Simulation summary

We ran rSCAN on TaNbNi2Ga2 (P-4m2) (remark: doubtful: it includes the strain energy of another functional's geometry) and found that its ΔE$_{mix}$ vs. F$\bar{4}$3m TaNiGa and F$\bar{4}$3m NbNiGa is -0.274 meV atom⁻¹.